First-principles data

We ran r2SCAN on triclinic Nb24YLa7O72 [P1, #1] and found that its mass per unit volume is 5.08 g/cm³, its ΔE vs. competing phases is 27 meV per atom and its atomization energy per atom is 6.87 eV atom⁻¹.
We ran r2SCAN+rVV10 on orthorhombic Sc4BSe3 [Cmmm, #65] and found that its mass per unit volume is 4.68 g/cm³, its ΔE vs. competing phases is 32 meV per atom, its atomization energy per atom is 5.49 eV atom⁻¹ and its N(E_F) is 0.27 per eV per atom.
When YRh3 [P63/mmc] is calculated with r2SCAN, the mass per unit volume is 9.65 g/cm³, the ΔE vs. competing phases is -18 meV per atom, the atomization energy per atom is 5.71 eV atom⁻¹ and the N(E_F) is 0.81 per eV per atom.
We ran r2SCAN on tetragonal Ni2MgLa2 [P4/mbm, #127] and found that its mass per unit volume is 6.15 g/cm³, its ΔE vs. competing phases is -6 meV per atom, its atomization energy per atom is 4.02 eV atom⁻¹ and its N(E_F) is 0.71 per eV per atom.
When orthorhombic V3Cr2O12 [Pbcn, #60] is calculated with r2SCAN, the mass per unit volume is 3.07 g/cm³, the ΔE vs. competing phases is 99 meV per atom, the atomization energy per atom is 5.46 eV atom⁻¹ and the N(E_F) is 0.21 per eV per atom.
In experiments on CaSc2O4 (Pnma), the density is 3.89 g/cm³. We ran r2SCAN on CaSc2O4 [Cmcm] and found that its mass per unit volume is 3.89 g/cm³, its ΔE vs. competing phases is 16 meV per atom and its atomization energy per atom is 6.74 eV atom⁻¹.
We ran r2SCAN on Ba4PbBi3O12 [C2/m] and found that its mass per unit volume is 7.98 g/cm³, its ΔE vs. competing phases is 5 meV per atom, its atomization energy per atom is 4.57 eV atom⁻¹ and its N(E_F) is 0.09 per eV per atom.
When tetragonal Rh2Mg9Ba [I41/amd, #141] is calculated with r2SCAN, the mass per unit volume is 3.49 g/cm³, the ΔE vs. competing phases is 14 meV per atom, the atomization energy per atom is 2.61 eV atom⁻¹ and the N(E_F) is 0.50 per eV per atom.
We ran r2SCAN on tetragonal Rh2ThGe2 [I4/mmm, #139] and found that its mass per unit volume is 10.69 g/cm³, its ΔE vs. competing phases is 23 meV per atom, its atomization energy per atom is 5.84 eV atom⁻¹ and its N(E_F) is 0.64 per eV per atom.
When trigonal Fe8MnHf3 [P3m1, #156] is calculated with r2SCAN, the mass per unit volume is 10.23 g/cm³, the ΔE vs. competing phases is 18 meV per atom, the atomization energy per atom is 5.16 eV atom⁻¹ and the N(E_F) is 0.37 per eV per atom.
When alpha-Cu2BaSe2 is calculated with r2SCAN+rVV10, the mass per unit volume is 6.57 g/cm³, the ΔE vs. competing phases is -6 meV per atom and the atomization energy per atom is 4.23 eV atom⁻¹.
When tetragonal GaEu2Ca [P4/mmm, #123] is calculated with r2SCAN+rVV10, the mass per unit volume is 5.11 g/cm³, the ΔE vs. competing phases is 24 meV per atom, the atomization energy per atom is 2.81 eV atom⁻¹ and the N(E_F) is 0.59 per eV per atom.
When monoclinic Rh3FeSb8 [P2/m, #10] is calculated with r2SCAN, the mass per unit volume is 8.35 g/cm³, the ΔE vs. competing phases is 79 meV per atom, the atomization energy per atom is 3.79 eV atom⁻¹ and the N(E_F) is 0.23 per eV per atom.
We ran r2SCAN on tetragonal Th4MnO4Se5 [I4/mmm, #139] and found that its mass per unit volume is 8.62 g/cm³, its ΔE vs. competing phases is 46 meV per atom and its atomization energy per atom is 6.49 eV atom⁻¹.
When orthorhombic CdPtPd2 [Cmmm, #65] is calculated with r2SCAN, the mass per unit volume is 13.63 g/cm³, the ΔE vs. competing phases is 6 meV per atom, the atomization energy per atom is 4.02 eV atom⁻¹ and the N(E_F) is 0.60 per eV per atom.
Experimentally, Hf (P63/mmc) has a density of 13.31 g/cm³ (hexagonal, 298 K) and a cohesive energy of 148.5 kcal/mol, or 6.44 eV per atom (298 K). When α-hafnium is calculated with r2SCAN, the mass per unit volume is 13.26 g/cm³, the ΔE vs. competing phases is 0 meV per atom, the atomization energy per atom is 6.36 eV atom⁻¹ and the N(E_F) is 0.62 per eV per atom.
When triclinic AuBe8Cd15O24 [P1, #1] is calculated with r2SCAN, the mass per unit volume is 6.70 g/cm³, the ΔE vs. competing phases is 115 meV per atom and the atomization energy per atom is 4.13 eV atom⁻¹.
When monoclinic GaMn7Ba16O32 [C2/m, #12] is calculated with r2SCAN+U, the mass per unit volume is 6.36 g/cm³, the ΔE vs. competing phases is 30 meV per atom and the N(E_F) is 0.29 per eV per atom.
In experiments on Bi2TeSe2 (R-3m), the density is 7.94 g/cm³ (tetradymite structure, from X-ray cell). When skippenite (Bi2TeSe2) is calculated with vdW-DF-cx, the mass per unit volume is 7.76 g/cm³ and the ΔE vs. competing phases is 36 meV per atom.
We ran r2SCAN on tetragonal Pb24LiO48 [P-4, #81] (NM calculation) and found that its mass per unit volume is 9.32 g/cm³, its atomization energy per atom is 3.82 eV atom⁻¹ and its N(E_F) is 0.022 per eV per atom.
When Ni7SnTa16O48 [P-1] is calculated with r2SCAN+U, the mass per unit volume is 8.38 g/cm³ and the ΔE vs. competing phases is 29 meV per atom.
We ran r2SCAN on tetragonal Cd4MgO5 [I-4, #82] and found that its mass per unit volume is 6.03 g/cm³, its ΔE vs. competing phases is 100 meV per atom and its atomization energy per atom is 3.51 eV atom⁻¹.
When TiRh2Cu [Fm-3m] is calculated with r2SCAN+rVV10, the mass per unit volume is 9.81 g/cm³, the ΔE vs. competing phases is 25 meV per atom, the atomization energy per atom is 5.73 eV atom⁻¹ and the N(E_F) is 0.90 per eV per atom.
When cubic MoV3O6 [Ia-3, #206] is calculated with r2SCAN+U, the mass per unit volume is 5.26 g/cm³ and the ΔE vs. competing phases is -1 meV per atom.
When ScCrC2 [Pnma] is calculated with r2SCAN, the mass per unit volume is 4.86 g/cm³, the ΔE vs. competing phases is 99 meV per atom, the atomization energy per atom is 5.98 eV atom⁻¹ and the N(E_F) is 0.47 per eV per atom.
When cubic Ni2Fe3N [P4132, #213] is calculated with r2SCAN, the mass per unit volume is 8.10 g/cm³, the ΔE vs. competing phases is 48 meV per atom, the atomization energy per atom is 4.75 eV atom⁻¹ and the N(E_F) is 0.82 per eV per atom.
We ran r2SCAN+rVV10 on tetragonal InZn6AgTe8 [P-42m, #111] and found that its mass per unit volume is 5.78 g/cm³, its ΔE vs. competing phases is 9 meV per atom and its atomization energy per atom is 2.72 eV atom⁻¹.
When hexagonal In3Au2Ca3 [P-62m, #189] is calculated with r2SCAN, the mass per unit volume is 7.03 g/cm³, the ΔE vs. competing phases is 47 meV per atom, the atomization energy per atom is 3.21 eV atom⁻¹ and the N(E_F) is 0.42 per eV per atom.
We ran r2SCAN on rhombohedral InAuO2 [R-3m, #166] and found that its mass per unit volume is 9.68 g/cm³ and its atomization energy per atom is 4.05 eV atom⁻¹.
We ran MS2 on orthorhombic Pd2Mg5La [Immm, #71] and found that its mass per unit volume is 4.50 g/cm³ and its N(E_F) is 0.59 per eV per atom.
Experiment gives SnHgCu2Se4 (I-42m) a density of 6.47 g/cm³ (tetragonal, experimental density). When stannite SnHgCu2Se4 is calculated with r2SCAN+rVV10, the mass per unit volume is 6.52 g/cm³, the ΔE vs. competing phases is 6 meV per atom, the atomization energy per atom is 3.21 eV atom⁻¹ and the N(E_F) is 0.01 per eV per atom.
When orthorhombic Y3AsSe2 [Immm, #71] is calculated with r2SCAN+rVV10, the mass per unit volume is 5.78 g/cm³, the ΔE vs. competing phases is -1 meV per atom, the atomization energy per atom is 5.61 eV atom⁻¹ and the N(E_F) is 0.39 per eV per atom.